Calculated properties

At the PBEsol level, an Y substitutional on La in LaIr2Al3 [P6/mmm, hexagonal] (1 out of 6) shows a substitutional energy of -0.33 eV. At the HSE06 level, an In substitutional on Ir in L12 TiIr3 (1 out of 24) shows a substitutional energy of 0.74 eV. At the r²SCAN level, a Cd substitutional on Mg in MgLa2N2 [I4/mmm, tetragonal] (1 out of 5) shows a substitutional energy of 0.24 eV. According to rVV10, Au substituting for Se (site 2 of 2) in GaSe [P-6m2] (1 in 16) (remark: doubtful) has a substitutional energy of 1.98 eV. At the PBEsol level, a Ta substitutional on Mo (site 1 of 2) in ordered NbW0.25Mo0.75 [P4/mmm, tetragonal] (1 out of 12) shows a substitutional energy of 0.25 eV. At the LDA level, Ir substituting for Si in Ta2Si [I4/mcm] (1 in 8) (remark: doubtful: it includes the strain energy of another functional's geometry) shows a substitutional energy of 0.55 eV. According to r²SCAN, a Cd substitutional on Zr in Zr4Co7Ge6 [Im-3m, cubic] (1 out of 8) has a substitutional energy of 2.84 eV. According to r2SCAN+SOC, a Pt substitutional on Rh in Zr6RhSn [Pm-3, cubic] (1 out of 4) has a substitutional energy of -1.17 eV. According to rVV10, Ga substituting for Sn (site 2 of 2) in Hf3Sn2S5Se5 [P3m1] (1 in 6) (remark: doubtful) has a substitutional energy of 0.41 eV. According to PBEsol, a Mn substitutional on Cu in 2H-CuAlO2 [P6_3/mmc, hexagonal] (1 out of 8) has a substitutional energy of 0.27 eV. According to optB88-vdW, an In substitutional on Sn in AuCu5Sn6 [R-3, rhombohedral] (1 out of 12) (remark: doubtful: it includes the strain energy of another functional's geometry) has a substitutional energy of -0.23 eV. According to r²SCAN, Zn substituting for Al in IrAl2O6 [P42/mnm] (1 in 8) has a substitutional energy of 5.74 eV. At the r2SCAN+rVV10 level, Ag substituting for Zn in Cu2ZnGeTe4 [I-4] (1 in 5) shows a substitutional energy of 0.95 eV. At the HSE06 level, N substituting for O in SrLa2AlO [P2/m] (1 in 6) shows a substitutional energy of 2.73 eV. At the r²SCAN level, a Ti substitutional on Zn in chalcopyrite ZnGeAs2 [I-42d, tetragonal] (1 out of 8) shows a substitutional energy of 0.43 eV. At the PET-OMat-S (machine-learned potential) level, Ta substituting for Ti in TiPtCu4 [F-43m] (1 in 4) shows a substitutional energy of 0.43 eV. According to rVV10, a Ge substitutional on Bi (site 3 of 3) in Bi3InTe6 [Cm, monoclinic] (1 out of 9) has a substitutional energy of 0.65 eV. At the r²SCAN level, an Ir substitutional on Cr in C40 CrSi2 (1 out of 9) shows a substitutional energy of 1.83 eV. According to PBEsol, a Si substitutional on Al in Fe2CoAl [Pmmm, orthorhombic] (1 out of 8) has a substitutional energy of -0.68 eV. According to r²SCAN, an In substitutional on Pd in MnP-type PdSi (1 out of 16) has a substitutional energy of 3.10 eV. At the PET-OMat-S (machine-learned potential) level, an In substitutional on Sb in SbTe5 [P2/m, monoclinic] (1 out of 4) shows a substitutional energy of -0.36 eV. According to HSE06, Hg substituting for Al in Nb3Mo3PtAl [R3] (1 in 4) has a substitutional energy of 1.86 eV. According to SOGGA, an Al substitutional on Si in Hf2IrSi2 [C2/m, monoclinic] (1 out of 12) (remark: doubtful: it includes the strain energy of another functional's geometry) has a substitutional energy of 1.05 eV. At the PBEsol level, a Br substitutional on B in V3B2 [P4/mbm, tetragonal] (1 out of 12) shows a substitutional energy of 4.65 eV. According to r²SCAN, a Ge substitutional on Mn in Li2MnBr5 [Cm, monoclinic] (1 out of 4) has a substitutional energy of 1.89 eV. According to PET-OMat-S (machine-learned potential), a Zn substitutional on Fe in FeCo8Ni [Pm, monoclinic] (1 out of 4) has a substitutional energy of 0.02 eV. According to PBEsol, a Hg substitutional on Cu in Cs5CuO2Te [P4/mmm, tetragonal] (1 out of 4) has a substitutional energy of 1.20 eV. According to HSE06, Ni substituting for Cu in MgPtCuIn [F-43m] (1 in 8) has a substitutional energy of 0.01 eV. According to PBEsol+D3(BJ), a Bi substitutional on Ge in Cu2GeSe3 [P31m, trigonal] (1 out of 6) (remark: doubtful: it includes the strain energy of another functional's geometry) has a substitutional energy of 0.13 eV. At the HSE06 level, a Sn substitutional on Ti in Hf5TiN6 [P-6m2, hexagonal] (1 out of 4) shows a substitutional energy of 6.93 eV. According to PBEsol, a N substitutional on As (site 3 of 8) in ordered In0.625Al0.375As [R3m, rhombohedral] (1 out of 24) (remark: doubtful: it relaxed to a cell whose proportions differ from the given one's by over 8%) has a substitutional energy of 0.94 eV. At the PET-OMAD-S (machine-learned potential) level, a Hf substitutional on Ta (site 2 of 4) in Ta4WTiC6 [P3m1, trigonal] (1 out of 16) shows a substitutional energy of -0.81 eV.